Computed values

compound  space group  system  functional  remark  heat of formation [eV per atom]  lab value
In2PSb  R3m  -  PW91  -  -0.14  -
CoPdGeSi  P4mm  -  DFT (LDA)  doubtful: it includes the strain energy of another functional's geometry  -0.34  -
PbSnO2  Pmma  -  MACE-MPA-0 (machine-learned potential)  doubtful: it includes the strain energy of another functional's geometry  -1.34  -
MgCdCaO3  C2/m  -  DFT-PBEsol  -  -2.18  -
Li2CuTeS3I  Cm  -  PBE+D3  doubtful: it includes the strain energy of another functional's geometry  -0.65  -
MgMn2Ir  Ama2  -  MACE-MPA-0 (machine-learned potential)  not the ground state  -0.03  -
ruthenium monophosphide  Pnma  -  DFT (LDA)  doubtful: it includes the strain energy of another functional's geometry  -0.64  -
BNbO4  I4_1/amd  -  DFT-PBE  -  -2.59  -
Ni3Sn2Sb2  C2/m  -  DFT (LDA)  -  -0.14  -
rhombohedral K2Sn2O3  R-3m  -  SCAN  -  -1.62  -
InI  Cmcm  -  SCAN  doubtful: it includes the strain energy of another functional's geometry  -0.62  formation enthalpy -116.4 kJ/mol (298 K)
WGeSi  I4mm  -  DFT-PBEsol  doubtful: it includes the strain energy of another functional's geometry  -0.21  -
KYS2  R-3m  -  PET-OMat-S (machine-learned potential)  -  -1.91  -
Sn2Pt2Se5S3  -  freestanding sheet  DFT-PBEsol  doubtful: it includes the strain energy of another functional's geometry  -0.37  -
In2SSe  Cm  -  PBE+D3(BJ)  -  -0.53  -
Ti4Ge2Ni3Si3  C2  -  optB88-vdW  doubtful: it includes the strain energy of another functional's geometry  -0.31  -
CoAg  R-3m  -  WC  doubtful: it includes the strain energy of another functional's geometry  0.49  -
RuSeTe  Pmn2_1  -  rSCAN  doubtful: it includes the strain energy of another functional's geometry  -0.43  -
Y2Sc5N7  C2/m  -  BLYP  doubtful: it includes the strain energy of another functional's geometry  -1.83  -
Ti2CuAl  Pmmm  -  DFT-PBEsol  doubtful: it includes the strain energy of another functional's geometry  -0.23  -
tetragonal LaVO4  I41/amd  -  PW91  -  -3.14  -
In3AlGa2S3Se3  Cm  sheet, 1 layer  PET-MAD-S 1.6+D3(BJ) (machine-learned potential)  -  -0.67  -
ZrTiSe3Te  Pm  -  PET-MAD-S 1.6 (machine-learned potential)  doubtful: it includes the strain energy of another functional's geometry  -1.27  -
In2AlBO6  R32  -  revTPSS  -  -1.99  -